Q: What does HSE give for Ru2RhCo3 in P3m1, trigonal?
A: The net moment is 1.04 μB per atom.